First-principles data

Q: What does r2SCAN meta-GGA give for LaLuAl2O6 (#121) (+2% biaxial strain in the (001) plane)?
A: The ε⊥ (normal to the (001) plane) is -1.427 %.

Task: estimate the r2SCAN meta-GGA result for KLaZrTiO6 (#82) (-1.5% biaxial strain in the (001) plane).
Answer: ε⊥ (normal to the (001) plane) 1.156 %